Compound & Space group & Case & Functional & Computed VBM–CBM gap [eV] \\
\hline
Ge$_{2}$BiSbTe$_{5}$ & R3m, no. 160 & - & rSCAN & 0.28 \\
InGa2AlAs4 & R3m & -1% uniaxial strain along [0001] & PBE+D4 & 0.23 \\
Hf$_{2}$SrBaO$_{6}$ & P4/mmm, no. 123 & +1.6% biaxial strain in the (001) plane & HSE06@PBE & 5.27 \\
TaHf$_{2}$Y & Pmm2, no. 25 & -2.4% biaxial strain in the (001) plane, other dimensions held & LDA & 0.00 \\